crystal & symmetry & case & theory & remark & result \\
\hline
cation-codoped polar orthorhombic ZrO₂ containing Y (3.12% of cation sites) and Nb (3.12% of cation sites) & - & 0 GPa, one Zr₃₀YNbO₆₄ quasirandom supercell, spatially uniform +P to −P switching, cross-plane oxygen motion through Pbcm & r2SCAN+rVV10 & this method missed its lab check; real films switch at far lower fields & intrinsic coercive field for forward switching, from the steepest slope of the energy path 13.7 MV/cm; backward-switching intrinsic Ec, from the steepest gradient of the energy–polarization path 13.8 MV/cm \\
Ir(EtCp)(chd) adsorbed on Ir(111) precovered with 7.4 O per nm² & - & 1.61 nm² cell, chd: 1,3-cyclohexadiene & optB88-vdW//rev-vdW-DF2 & the same calculation in rev-vdW-DF2 missed its lab check on clean surfaces; includes a transfer of charge that depends on the cell, and is probably overstated; an adsorbed state may be short-lived & E_ads (negative if bound) -1.45 eV \\
gas-phase reaction TiCp2Me2 + HF → TiCp2MeF + CH4 & - & - & r2SCAN-D4//PBE0-D3(BJ) & not checked against measurements; the barrier from the reactants' complex may be much higher & single-step enthalpy of the transition state relative to separated reactants at 298 K 12.1 kJ/mol \\
amorphous HfO2 with 6.7 OH per nm² & - & surface Hf atom (bonded to 6 O, and to O of the adsorbate; 3.2 Å below the adsorbate-free surface's top heavy atom) beside intact adsorbed SiMe3(OMe), coverage 0.84 per nm² & HSE06 ΔSCF on r2SCAN+rVV10 geometries & its lab check passed, but had no case like this; one small patch, and a learned potential made the glass; less sure for a transition metal in a compound & EB(Hf 4f7/2) − EB(substrate Hf 4f7/2) 0.30 eV \\
hexagonal Hf₅NiSn₃ & No. 193 & r2SCAN-relaxed structure & r2SCAN + spin-orbit coupling + Boltzmann transport with a constant mean free path & the same calculation in r2SCAN missed its lab check; a component's sign depends on the scattering that is assumed; so anisotropic that a polycrystal's value can lie far from the mean & ordinary Hall coefficient for B ∥ a and ωcτ ≪ 1 at 295 K (RH < 0 for electrons) -1.54 ×10⁻¹⁰ m³/C; low-field ordinary RH (295 K, H ∥ c) -3.85 ×10⁻¹⁰ m³/C; orientation-averaged normal Hall coefficient at 295 K (low field, negative for n-type conduction) -2.31 ×10⁻¹⁰ m³/C \\
GaN (space group P6_3mc) doped with 6.1×10²⁰ cm⁻³ of Zn replacing 1.39% of the Ga atoms & - & neutral dopants in a periodic supercell, undoped r2SCAN lattice parameters, without SOC & TASK on r2SCAN geometries & not checked against measurements & EV(doped) − EV(undoped) with the host cores aligned 0.103 eV; unfolded spectral weight of the valence band maximum 79 %; fraction of the valence band edge state on zinc 4.6 %; ΔE_CBM (doped minus undoped, host cores aligned) 0.034 eV; retained spectral weight at the conduction band minimum (CBM) 100 %; proportion of the CBM wavefunction residing on Zn 0.3 % \\
the reaction SiI3* → SiI2* + I* on Co/Si-terminated CoSi(100) precovered with 7.7 O per nm² & - & 1.17 nm² cell & rev-vdW-DF2 & the layer has a lower arrangement that the search missed; the saddle has no imaginary mode on a rigid slab; the surface itself rearranges; the layer rearranges into a lower form than its reference & breaking I-Si bond distance at the TS 4.44 Å; q_Bader(ads) at the TS 0.07 e \\
Au & Fm-3m & r2SCAN structure & r2SCAN + Boltzmann transport with a constant relaxation time & this method missed its lab check on Hall coefficients for a constant mean free path & ordinary low-field Hall coefficient RH at 295 K (negative for electrons) -0.841 ×10⁻¹⁰ m³/C \\
a-SiO₂ (free OH areal density 1.4 nm⁻²) & - & one impact of a neutral 25 eV Ar atom, incident along the normal, on a line that passes 1.52 Å from O 3.6 Å below the top and 1.12 Å from O 6.3 Å below the top, slab at 0 K & r2SCAN molecular dynamics & the total energy wasn't well conserved; one trajectory, not a mean; a learned potential made the glass & maximum recoil energy Er,max of O slab atoms 3.47 eV; maximum recoil energy Er,max of Si slab atoms 1.89 eV; maximum recoil energy Er,max of H slab atoms 0.21 eV \\
ion-pair production in the gas phase (e + SiF₃(SH) → SiF₃⁺ + SH⁻ + e) & - & - & PBE0-D3(BJ)//ωB97X-D3(BJ) & not checked against measurements & Eth (thermochemical, 0 K) 11.08 eV \\
a-Si₃N₄ with 4.3 NH₂/nm² and 4.3 NH/nm² & - & inhibitor layer of acetic acid (bound by AcOH + NH2* → C2H3O2* + NH3), slab cell with a surface area of 1.16 nm² & optB88-vdW//r2SCAN+rVV10 & r2SCAN+rVV10 missed its lab check on layers' densities and losses; one patch of a glass that a learned potential made; the slab has a lower form & saturated surface coverage, with filling stopped when sites run out or the energy gain per further molecule is more than 0.6 eV below that of the first 4.3 molecules per nm² \\
non-crystalline In–Ga–Zn oxide with [In]:[Ga]:[Zn] = 2:1:1 & - & O atom (bonded to 1 In, 1 Ga and 2 Zn at 1.92 to 2.14 Å), defect-free, melt-quenched sample 5 & r2SCAN with semicore states & such values missed their lab check; a learned potential made the glass & nuclear quadrupole coupling constant C_Q of ¹⁷O -3.36 MHz \\
single-atom Cl adsorbate on the Mo(321) facet & - & - & RPBE//rev-vdW-DF2 & the same calculation in rev-vdW-DF2 missed its lab check on binding energies & adsorption Gibbs free energy ΔG_ads(T, p) at T = 200 °C and p = 10 Pa, harmonic approximation -3.28 eV; adsorption Gibbs free energy ΔG_ads(T, p) at T = 300 °C and p = 10 Pa, harmonic approximation -3.07 eV; adsorption Gibbs free energy ΔG_ads(T, p) at T = 400 °C and p = 10 Pa, harmonic approximation -2.87 eV \\
reaction Si(OSiH₃)(OH)₂-OSiH₃ + HF + HCl (aq, Si-O cleavage, SiO₂ cluster model) & - & microsolvated by 3 additional H2O, c(preassociated etchant) = 1 mol/L, associative path & ωB97M-V/SMD//B3LYP-D4 & this method missed its lab check & ΔE_elec of the reactant complex vs. separated reactants -52.4 kJ/mol; electronic energy of the first transition state (Si–F bond formation with 3 hydrogen transfers) with respect to the isolated reactants -10.7 kJ/mol; electronic energy of INT1 (adduct) relative to the isolated reactants -62.4 kJ/mol; relative electronic energy of TS2 (H transfer, separated reactants as zero) -27.4 kJ/mol; electronic energy of the second reaction intermediate (adduct) measured from the reactants at infinite separation -30.5 kJ/mol; ΔEel of the H-transfer transition state TS3 vs. separated reactants -28.3 kJ/mol \\
zinc-blende InP & F-43m & P on In's site, charge 0, atom: P with 3 P at 2.24 Å, part of the defect & HSE06 ΔSCF on r2SCAN geometries & such values missed their lab check, which had only other elements; one k-point can split like atoms by about 0.3 eV & P 2p XPS chemical shift relative to the defect-free host 1.70 eV \\
Re2Al & I4/mmm & Re vacancy & RPBE & the same calculation in r2SCAN missed its lab check on diffusion in compounds & defect formation energy (effective), E_f^eff, for the on-stoichiometry crystal at 300 °C 2.42 eV \\